When TaNi5 [F-43m] (uniaxial strain ε = -1.2% along [111]) is calculated with EAM (force field), the E(ε) − E(0) is 1.019 meV/atom and the σ (uniaxial, tension positive) is -2.303 GPa.

When copper (Cu) [Fm-3m] (sheared by +1.8% between the [001] and [110] axes) is calculated with SevenNet-0 (machine-learned potential), the E(ε) − E(0) is 0.600 meV/atom and the shear stress τ is 0.908 GPa.

When magnesium aluminate spinel (uniaxial strain ∥ [110]: +1.6%, transverse dimensions constant) is calculated with PET-MAD-S 1.6 (machine-learned potential), the E(ε) − E(0) is 2.610 meV/atom and the σ (uniaxial, tension positive) is 5.543 GPa.

When MgTe [F-43m] (+1.6% biaxial strain in the (001) plane, other dimensions held) is calculated with PET-OMat-S (machine-learned potential), the E(ε) − E(0) is 3.497 meV/atom and the mean in-plane stress (negative in compression) is 1.054 GPa.

We ran DFT-LDA on chalcopyrite CdSnAs2 [I-42d] (+0.8% biaxial strain in the (110) plane) and found that its E(ε) − E(0) is 1.185 meV/atom and its mean in-plane stress (negative in compression) is 0.863 GPa.

We ran vdW-DF3-opt1 on L12 Pd3Sn [Pm-3m] ((110) in-plane biaxial strain of +1%) and found that its E(ε) − E(0) is 2.356 meV/atom and its mean in-plane stress (negative in compression) is 2.526 GPa.

We ran WC on AgCu5 [P4/mmm] (uniaxial strain ε = -0.75% along [110]) (remark: doubtful: the k-mesh, or the interpolation on it, may be too coarse) and found that its E(ε) − E(0) is 0.629 meV/atom and its σ (uniaxial, tension positive) is -0.873 GPa.

When Si7C [Pmm2] (uniaxial strain ε = -1.6% along [100]) is calculated with DFT (PBEsol), the E(ε) − E(0) is 2.149 meV/atom and the σ (uniaxial, tension positive) is -2.284 GPa.

When antifluorite magnesium silicide ((111) biaxial strain, ε∥ = +2%, ε⊥ = 0) is calculated with PBEsol+D3(BJ), the E(ε) − E(0) is 7.771 meV/atom and the mean in-plane stress (negative in compression) is 2.872 GPa.

We ran optB88-vdW on silver gallium telluride (AgGaTe2) [I-42d] (uniaxial strain ε = -2.25% along [110]) and found that its E(ε) − E(0) is 2.617 meV/atom and its σ (uniaxial, tension positive) is -0.940 GPa.

When Cs5K3S2Se2 [Cm] (uniaxial strain ε = +1.2% along [100]) is calculated with DFT (PBEsol), the E(ε) − E(0) is 0.236 meV/atom and the σ (uniaxial, tension positive) is 0.150 GPa.

We ran rVV10 on Sb4O2S2TeSe [Cm] (+2% uniaxial strain along [010], other dimensions held) and found that its E(ε) − E(0) is 2.747 meV/atom and its σ (uniaxial, tension positive) is 1.749 GPa.